amorphous InGaZnO4 generated with a cooling rate of 270 K/ps, O atom (bonded to 1 Ga and 2 Zn; 2.97 Å from the defect) at an O vacancy (charge 0; the missing O was bonded to 2 Ga and 1 Zn; nearest metals Zn at 1.6 Å, Ga at 1.8 Å, Ga at 1.8 Å, Zn at 3.2 Å and In at 3.4 Å)
functional: LAK on r2SCAN geometries
remark: such values missed their lab check; a learned potential made the glass
¹⁷O quadrupole coupling constant (C_Q): 4.96 MHz